Calculated properties

crystal  space group  case  theory  remark  result
short-circuited CoSi2(001)/ZrO2(100)/CoSi2(001) heterostructure with Si-terminated CoSi2 and with ZrO2 in the tetragonal P42/nmc phase  -  8 cation planes thick, clamped to the polar phase's lattice, pseudocubic indices, fourfold axis in the plane along the polar phase's long axis, fluorite-type CoSi2 strained to fit the film, abrupt single-domain model  RPBE on r2SCAN+rVV10 geometries  the same calculation in HSE06 missed its lab check; the film's middle turned polar  Schottky barrier for electrons, averaged over the two electrodes 1.35 eV; Φ_Bp (mean of top and bottom interfaces) 2.56 eV
aluminum nitride (AlN)  -  carbon interstitial, charge +2, no free-carrier scattering, averaged over directions  PBEsol (partly with r2SCAN force constants) + T-matrix and Boltzmann transport  the same calculation in r2SCAN missed its lab check on dopants that give free carriers; the defect's scattering is probably a little low; from a small supercell, whose images affect the defect strongly  lattice thermal conductivity κ_L (300 K, 1e17 defects/cm³) 311 W/(m K); phononic thermal conductivity at room temperature with 1 × 10¹⁸ defects per cubic centimeter 301 W/(m K); phononic thermal conductivity at room temperature with 1 × 10¹⁹ defects per cubic centimetre 239 W/(m K); 300 K lattice thermal conductivity at a defect density of 1E20 cm-3 115 W/(m K); lattice thermal conductivity (LTC) with 1 × 10^21 defects/cm^3 at room temperature 37.7 W/(m K)
a-In-Zn-O (cation ratio In:Zn = 2:1)  -  O atom (bonded to 2 In and 2 Zn; 3.67 Å from the defect) at interstitial H (charge -1; as a hydroxyl; nearest metals Zn at 2.6 Å, In at 2.7 Å, In at 2.8 Å, Zn at 2.9 Å and In at 3.1 Å)  r²SCAN  such values missed their lab check; a learned potential made the glass; it may ionize in a larger cell; metals trap two of the electrons, and in HSE06 such forms are almost never as stable as charge +1  ¹⁷O NMR quadrupolar coupling parameter C_Q -2.86 MHz; asymmetry parameter η of the electric field gradient tensor 0.78
a-InGaZnO4 at a low density of 5.24 g/cm³  -  O atom (bonded to 2 In and 2 Zn; 3.12 Å from the defect) at an O vacancy (charge +2; the missing O was bonded to 1 In, 1 Ga and 1 Zn; nearest metals Zn at 2.2 Å, Ga at 3.0 Å, Zn at 3.4 Å, In at 3.4 Å and Zn at 3.4 Å)  r²SCAN  such values missed their lab check; a learned potential made the glass; the structure isn't a minimum in HSE06; includes a lasting rearrangement of the glass  ¹⁷O NMR quadrupolar coupling parameter C_Q -3.40 MHz; asymmetry parameter η of the electric field gradient tensor 0.56
NaAlGe (sodium aluminum germanide)  P4/nmm  r2SCAN structure  HSE06 + Boltzmann transport with a constant mean free path  not checked against measurements  transverse orbital magnetoresistance Δρ/ρ at Bλ = 100 T nm (averaged over three axes) 6.8 %; transverse orbital magnetoresistance Δρ/ρ at Bλ = 1000 T nm (averaged over three axes) 160 %; orbital Δρ_∥/ρ_0 averaged over three axes at Bℓ = 100 T·nm 1.9 %; orbital Δρ_∥/ρ_0 averaged over three axes at Bℓ = 1000 T·nm 13 %
gaseous BMe(OEt)  -  name: ethoxo(methyl)boron  CCSD(T)//ωB97X-D3(BJ)  not checked against measurements  vertical ionization energy 7.24 eV; IE_ad 5.59 eV; adiabatic electron affinity 0.24 eV; E(neutral) − E(anion) at the anion's equilibrium geometry 0.49 eV
Si(001)-2×1 with adsorbed H on all spectator sites  -  band of the antisymmetric stretch of H bonded to B and Si (mixed with the symmetric stretch of H bonded to B and Si; one mode per cell) at the reacting site after the step B2H6(g) → BH3* + BH3(g) (at the two atoms of one dimer (bare Si and bare Si)), 2.4 nm² cell  GGA-PBEsol  not checked against measurements; the product may have lower forms  IR band intensity per simulation cell (electric field along the surface normal) 3.5 km/mol
m-hafnium oxide  -  carbon atom occupying an oxygen lattice site, on the O site with 3 Hf neighbours at a mean 2.08 Å, net spin 0 μB at charge +6 and 1 μB at charge +5  r²SCAN  it has rearranged away from the named sites; one charge is never the lowest (negative U); an unsure charge correction; such values missed their lab check  emission FWHM at 0 K for electron capture in charge state +6 0.44 eV
the reaction cyclo[C(CH2CH3)CH2CH2CH2CH]* → cyclo[C(CH2CH3)CH2CH2CHCH]* + H* on Ru(0001)  -  -  r2SCAN+rVV10//rev-vdW-DF2  not checked against measurements  surface reaction energy ΔE, each adsorbate in its own cell -0.53 eV
rutile (titanium dioxide)  -  chromium atom occupying a titanium lattice site  DD-RSH-CAM  this method missed its lab check on levels  ZPL position for electron capture by a center of charge 0 3.35 eV; reorganisation energy λ for electron capture by a centre of charge 0 1.02 eV; avg. phonon energy (e⁻ capture at q = 0) 87 meV; lower limit of the Huang-Rhys parameter for electron capture at q = 0 11.7; classical energy barrier to non-radiative electron capture by the defect in charge state 0 1.34 eV; emission maximum assuming radiative electron capture by a center of charge 0 2.33 eV
reaction [Co(H2O)6]²⁺ + CH4N2O ⇌ [Co(CH4N2O)(H2O)5]²⁺ + H2O in aqueous solution  -  ligand, in any protonation state: urea  ωB97M-V/SMD//B3LYP-D4 with no outer waters  this method missed its lab check; the method's mean absolute error on like measurements is 8.1 log units  log stability constant (log₁₀ K) at 25 °C 0.8; standard reaction free energy ΔG° at 25 °C -4.4 kJ/mol
monoclinic HfO2(010) between W(110) electrodes  -  O atom (bonded to 3 Hf at 2.04 to 2.12 Å; 4.3 Å into the monoclinic HfO2(010) from the electrode's outer plane) in a stack  r2SCAN ΔSCF  atoms' shifts narrowly missed their lab check; one small model of the interface; the oxide's binding energies are probably too high  O 1s core-electron binding energy (CEBE) from the Fermi level, with one-line calibration to experiment 530.64 eV
the reaction SiCl2I2* → SiClI2* + Cl* on Si-terminated C49-TiSi2(021) (axes a < c < b)  -  -  harmonic transition-state theory on optB88-vdW//rev-vdW-DF2  the same calculation in rev-vdW-DF2 missed its lab check on barriers; a lower path, on which other bonds change too, may exist  log10 of the forward rate constant in s⁻¹ at 200 °C 6.9; log10 of the forward rate constant in s⁻¹ at 300 °C 7.8; log10 of the forward rate constant in s⁻¹ at 400 °C 8.5; log10 of the reaction probability per gas-surface collision at 300 °C -3.3
tetragonal (P42/nmc) HfO2 with Sc on 3.12% of the cation sites and F on 1.56% of the anion sites  -  stress-free, one quasi-random Hf31ScO63F cell  r²SCAN  the same calculation in r2SCAN+rVV10 missed its lab check; the tetragonal cell is distorted, and is tetragonal only on average; linear only in small fields; functionals disagree widely  mean static relative permittivity at constant strain 29.2; minimum principal static dielectric constant (clamped, constant strain) 18.6; intermediate principal low-frequency dielectric constant at constant strain, ionic plus electronic 33.1; ε_max^S (static, largest principal value) 35.8
a-SiO2 slab with 4.1 surface OH per nm²  -  reaction O-H* + AlMe3 → O-AlMe2* + CH4 (AlMe3 = trimethylaluminium), 1.45 nm² cell, gas at 10 Pa  transition-state theory on ωB97M-V//r2SCAN+rVV10  not checked against measurements; one patch of a glass that a learned potential made; the slab has a lower form  E_a for desorption of the gaseous product (Arrhenius, 250 °C) 0.11 eV; decadic logarithm of the rate constant for release of the gaseous product from the surface in s⁻¹ at 250 °C 11.8
amorphous mixed oxide of indium, gallium and zinc in the atomic proportions 4:2:3  -  O atom (bonded to 4 In; to 3 In without the defect; 3.90 Å from the defect) at an O vacancy holding one H (charge -1; as H on metal; the missing O was bonded to 2 In and 2 Ga; nearest metals In at 1.5 Å, Zn at 1.7 Å, In at 2.3 Å, Ga at 2.8 Å and Ga at 3.7 Å)  HSE06 on r2SCAN geometries  such values missed their lab check; a learned potential made the glass; metals trap two of the electrons, and in HSE06 such forms are almost never as stable as charge +1; the sign means little, as η is near 1  ¹⁷O NMR quadrupolar coupling parameter C_Q 2.74 MHz
diffusion of the W self-interstitial along the coincidence interface of tetragonal WSi2(110) with N-terminated TiN(111)  -  matched at 4:9 surface cells, rotated by 0.2°, TiN strained by 1.2% and 0.4%  r²SCAN  this method missed its lab check; an idealized interface  defect segregation energy with respect to bulk WSi2 (negative = bound) -8.79 eV
V_S near the h-BN/1L-MoS2 interface  -  1.5 Å into the monolayer MoS2 from interface 1, total charge 0, reaction: the S vacancy + H2 → 2 H on its cations  HISS  one path at one site in one model; may include a change elsewhere in the stack; a lower spin state wasn't relaxed; not checked against measurements  energy of the reaction-path starting point relative to the neutral site and H2 at infinite separation 0.46 eV; energy of the transition state with respect to the neutral site plus free H2 0.56 eV; energy of the final state with respect to the neutral site plus free H2 -0.37 eV
SrAuIn intermetallic  Pnma  r2SCAN structure, axes b < a < c  r²SCAN  -  ballistic conductance per unit area across the (111) plane 0.297 ×10¹⁵ S/m²
a-Al2O3 slab with 7.2 surface OH per nm²  -  reaction C5H15N2Si* + H* → CH4 + C4H12N2Si* at a full inhibitor layer of tris(dimethylamino)(methyl)silane (bound by SiMe(NMe2)3 + H* → SiC5H15N2* + C2H7N; 1.8 per nm²), 1.11 nm² cell  optB88-vdW//r2SCAN+rVV10  r2SCAN+rVV10 missed its lab check on layers' densities and losses; one patch of a glass that a learned potential made; the slab has a lower form  activation energy barrier 1.61 eV; ΔE_rxn (adsorbed products) -0.36 eV; reaction energy after desorption of the gaseous product -0.06 eV; E_des of the gaseous product 0.31 eV
Pt_3 cluster on graphene  -  lowest heaped or upright form  r2SCAN+rVV10  -  shortest Pt-Pt distance in the cluster 2.41 Å; minimum distance to surface C atoms 2.26 Å; q_B(cluster) 0.09 e; Hirshfeld net spin population N↑ − N↓ of the cluster 0.0 μ_B; cluster/support interaction energy with the isolated cluster kept at its adsorbed geometry (positive for attraction) 1.87 eV
silicon carbide (SiC)  P6_3mc  V_Si defect at the basal 30° Shockley partial dislocation with Si core, 4H polytype, Burgers vector 1/3⟨1-100⟩, line along ⟨11-20⟩, glide plane (0001), core structure: glide set, with its core atoms paired along the line, one defect per 12.3 Å of line  HSE06 on r2SCAN geometries  not checked against measurements; a neighbour fills the vacancy at the core or in the bulk  (+1/-1) transition level above the bulk valence band maximum for the defect in bulk material 2.05 eV; (-1/-2) transition level above the bulk valence band maximum for the defect in bulk material 2.41 eV; (-2/-3) transition level above the bulk valence band maximum for the defect in bulk material 2.68 eV
SiHCl* on ScSi(010) (Sc/Si termination, cell with c < a < b)  -  -  RPBE//rev-vdW-DF2  the same calculation in rev-vdW-DF2 missed its lab check; some starts fell apart, so it may be short-lived  formation energy (gas-phase references: SiH4, HCl, H2) -1.29 eV
abstraction reaction SiHF3 + H → SiF3 + H2 in the gas phase  -  -  PW6B95-D3(BJ)//ωB97X-D3(BJ)  the same calculation in ωB97M-V missed its lab check on activation energies  enthalpy of the doublet transition state relative to the separated reactants at 298 K 19.5 kJ/mol
gaseous TiMeF2  -  name: difluoro(methyl)titanium  binary-encounter-Bethe (BEB) theory on Hartree-Fock orbitals with an ωB97M-V threshold  not checked against measurements; Hartree-Fock's electronic state may differ from DFT's  σ_max (total electron-impact ionization) 7.89 Å²; incident electron energy at maximum ionization cross section 94 eV
0.25 ML O(fcc)/Ir(111)-(2×2)  -  N atom (bonded to 2 C and Sn, and to Ir of the surface; one of 2 alike) of intact adsorbed Sn(NMe2)4, coverage 0.98 per nm²  r2SCAN+rVV10  partly dissociated, with a bond stretched by over 18%  N–C bond length 1.47 Å; N–Sn bond length 2.47 Å; N(adsorbate)-Ir(surface) bond distance 2.15 Å; height above the topmost non-hydrogen atom of the adsorbate-free surface 1.1 Å
one rhenium atom on an unsupported 1H-MoS2 monolayer with two neighbouring columns of sulfur removed  -  -  r2SCAN+rVV10  not checked against measurements; leaving the opening costs more  energy barrier for passing through the monolayer from its lowest-energy site 1.95 eV
iridium monosilicide (IrSi)  Pnma  O at a vacancy trap on the Si sublattice, O next to 2 Si and 1 Ir, including the vacancy's formation, O taken from H2O with release of H2, removed Si referred to the pure element  r2SCAN+rVV10 on rescaled r2SCAN geometries  not checked against measurements  heat of solution without zero-point correction 4.91 eV; ZPE-corrected solution energy (ZPE from r2SCAN) 4.68 eV
the reaction Al(CH3CH(CH2)CH3)3Cl* + ScCp2* → Sc(CH3CH(CH2)CH3)Cp2* + Al(CH3CH(CH2)CH3)2Cl* on Al/Sc-terminated Al3Sc(111)  -  -  optB88-vdW//rev-vdW-DF2  the same calculation in rev-vdW-DF2 missed its lab check  activation energy relative to the separately adsorbed reactants 1.38 eV
adsorbed Cu 4-mer on O-modified Mo(110) (2×1 adlayer, θ = 1/2, threefold-coordinated sites)  -  lowest flat-lying form  r2SCAN+rVV10  -  shortest Cu-Cu distance in the cluster 2.27 Å; minimum distance to surface O atoms 1.96 Å; q_B(cluster) 0.36 e; Hirshfeld net spin population N↑ − N↓ of the cluster 0.0 μ_B; cluster/support interaction energy with the isolated cluster kept at its adsorbed geometry (positive for attraction) 7.22 eV
the reaction CHCHC* → CCHC* + H* on Al-terminated Al3Ta(110)  -  -  harmonic transition-state theory on r2SCAN+rVV10//rev-vdW-DF2  the same calculation in rev-vdW-DF2 missed its lab check on barriers; a much lower path may exist  log10 of the forward rate constant in s⁻¹ at 200 °C -0.4; log10 of the forward rate constant in s⁻¹ at 300 °C 2.0; log10 of the forward rate constant in s⁻¹ at 400 °C 3.7; log10(k_rev/s⁻¹) at 300 °C, per site at unit coverages 6.9
a-In-Zn-O (cation ratio In:Zn = 1:5)  -  O atom (neighbours Zn at 1.96 Å (which has 3 O), Zn at 2.00 Å (3 O), Zn at 2.08 Å (4 O), In at 2.46 Å (6 O), In at 2.63 Å (6 O); 2.84 Å from the defect) with the most spin in its sphere at an O vacancy (charge +1; the missing O was bonded to 4 Zn; nearest metals Zn at 1.8 Å, Zn at 1.9 Å, Zn at 2.0 Å, Zn at 2.5 Å and Zn at 3.2 Å)  HSE06 on r2SCAN geometries  not checked against measurements; a learned potential made the glass; this form is never the stable one in HSE06  contact hyperfine parameter for O-17 -58.9 MHz; principal value of A(¹⁷O) with the smallest magnitude -40.8 MHz; intermediate-magnitude principal component of the oxygen-17 hyperfine interaction -41.0 MHz; ¹⁷O hyperfine coupling A_zz (largest-magnitude principal value) -94.9 MHz